Simulation summary

MgNiGa4O8 (R3m) by r2SCAN+U -> stiffness matrix element C11 336 GPa, stiffness matrix element C12 136 GPa, stiffness matrix element C13 117 GPa, stiffness matrix element C33 335 GPa, stiffness matrix element C44 73.7 GPa, stiffness matrix element C14 28.5 GPa
C20H40CoN4O12 (P-1, triclinic) by r2SCAN+rVV10 -> stiffness matrix element C24 0.7 GPa, stiffness matrix element C25 -1.8 GPa, stiffness matrix element C26 -1.6 GPa, stiffness matrix element C34 0.6 GPa, stiffness matrix element C35 4.6 GPa, stiffness matrix element C36 -0.2 GPa
Ni5P4O16 (P-1, triclinic) by r2SCAN+U -> stiffness matrix element C24 0.4 GPa, stiffness matrix element C25 5.6 GPa, stiffness matrix element C26 0.6 GPa, stiffness matrix element C34 23.6 GPa, stiffness matrix element C35 -13.3 GPa, stiffness matrix element C36 13.1 GPa
LaBaSb2Se6 (P21/c, monoclinic) by r2SCAN+rVV10 -> stiffness matrix element C11 47.8 GPa, stiffness matrix element C12 16.0 GPa, stiffness matrix element C13 30.8 GPa, stiffness matrix element C22 66.8 GPa, stiffness matrix element C23 34.4 GPa, stiffness matrix element C33 69.2 GPa
BaLaAgTe3 (P21/m) by r2SCAN+rVV10 -> stiffness matrix element C11 45.4 GPa, stiffness matrix element C12 26.8 GPa, stiffness matrix element C13 23.0 GPa, stiffness matrix element C22 73.4 GPa, stiffness matrix element C23 20.2 GPa, stiffness matrix element C33 61.6 GPa
Bi11Sb (Cm, monoclinic) by r2SCAN+rVV10 -> stiffness matrix element C11 78.2 GPa, stiffness matrix element C12 28.0 GPa, stiffness matrix element C13 24.2 GPa, stiffness matrix element C22 78.7 GPa, stiffness matrix element C23 23.8 GPa, stiffness matrix element C33 34.1 GPa
Ba5LaO6 (C2/m) by DFT-r2SCAN -> stiffness matrix element C44 40.1 GPa, stiffness matrix element C55 42.3 GPa, stiffness matrix element C66 38.6 GPa, stiffness matrix element C15 -2.0 GPa, stiffness matrix element C25 1.8 GPa, stiffness matrix element C35 -0.2 GPa
CoV3(PO4)6 (P1) by r2SCAN+U -> stiffness matrix element C44 41.2 GPa, stiffness matrix element C55 41.5 GPa, stiffness matrix element C66 56.9 GPa, stiffness matrix element C14 9.6 GPa, stiffness matrix element C15 -3.7 GPa, stiffness matrix element C16 0.3 GPa
GaY8P3Te4 (R-3m, rhombohedral) by r2SCAN+rVV10 -> stiffness matrix element C11 134 GPa, stiffness matrix element C12 36.0 GPa, stiffness matrix element C13 49.7 GPa, stiffness matrix element C33 121 GPa, stiffness matrix element C44 60.6 GPa, stiffness matrix element C14 -20.0 GPa
BaSeS3 (P21/m, monoclinic) by r2SCAN+rVV10 -> stiffness matrix element C44 5.7 GPa, stiffness matrix element C55 10.1 GPa, stiffness matrix element C66 10.6 GPa, stiffness matrix element C15 4.6 GPa, stiffness matrix element C25 5.6 GPa, stiffness matrix element C35 5.6 GPa
ZnSO4 (zinc(II) sulfate) (Cmcm, orthorhombic) by DFT-r2SCAN -> stiffness matrix element C44 40.4 GPa, stiffness matrix element C55 44.8 GPa, stiffness matrix element C66 43.9 GPa
CuGd2KS4 (Cmcm, orthorhombic) by DFT-r2SCAN -> stiffness matrix element C44 25.5 GPa, stiffness matrix element C55 31.5 GPa, stiffness matrix element C66 42.3 GPa